{"compound": "IrLi2Si3(10-10) surface", "space_group": "P6_3/mmc, #194", "system": "4.3 Å thin film", "method": "r²SCAN+SOC", "WF [eV]": 4.04}
{"compound": "ordered Hf0.5Ti0.5N(10-10) surface", "space_group": "P-3m1, #164", "system": "6.2 Å thin film", "method": "DFT-LDA", "WF [eV]": 3.86}
{"compound": "Fe2MoV(110) surface", "space_group": "P4/mmm, #123", "system": "7.7 Å thin film", "method": "SCAN+rVV10", "WF [eV]": 4.81}
{"compound": "BiScZr2(001) surface", "space_group": "Cmcm, #63", "system": "8.5 Å thin film", "method": "GGA-PBEsol", "WF [eV]": 3.72}
{"compound": "Pt2SSe3", "system": "Sb substituting for Se (site 5 of 6) in a sheet, 8.33% Sb", "method": "HSE06 hybrid DFT", "remark": "doubtful", "WF [eV]": 6.10}
{"compound": "Rh3Ta2(100) surface", "space_group": "Fdd2, #43", "system": "9.4 Å thin film", "method": "r²SCAN+SOC", "WF [eV]": 4.74}
{"compound": "V3Cr", "space_group": "Immm", "system": "(010) surface, 8.3 Å film", "method": "DFT-LDA", "WF [eV]": 4.93}
{"compound": "BiInMg(110) surface", "space_group": "F-43m, #216", "system": "9.9 Å thin film", "method": "HSEsol", "remark": "doubtful", "WF [eV]": 3.92}
{"compound": "ZrTiCoPd", "space_group": "P4mm", "system": "(110) surface, 8.3 Å film", "method": "HISS", "WF [eV]": 3.81}
{"compound": "ZrNbMn2", "space_group": "P4/mmm", "system": "(110) surface, 6.5 Å film", "method": "optPBE-vdW", "WF [eV]": 4.38}
{"compound": "Al8Cr(001) surface", "space_group": "I4/mmm, #139", "system": "7.8 Å thin film", "method": "r²SCAN+rVV10", "WF [eV]": 4.46}
{"compound": "fcc H2Np(111) surface", "system": "8.9 Å thin film", "method": "GGA-PBEsol", "remark": "not the ground state", "WF [eV]": 3.31}
{"compound": "S4SnW", "space_group": "Cm, #8", "system": "2D form, 4 ML", "method": "rVV10", "WF [eV]": 6.01}
{"compound": "AlCo2Ta2(100) surface", "space_group": "P4/mbm, #127", "system": "6.8 Å thin film", "method": "AM05", "WF [eV]": 3.74}
{"compound": "Pt2Si2TiZr(010) surface", "space_group": "Pmc2_1, #26", "system": "22.3 Å thin film", "method": "r²SCAN+SOC", "WF [eV]": 3.85}
{"compound": "AgBi2Pt(11-20) surface", "space_group": "P-3m1, #164", "system": "8.9 Å thin film", "method": "r2SCAN meta-GGA", "WF [eV]": 4.36}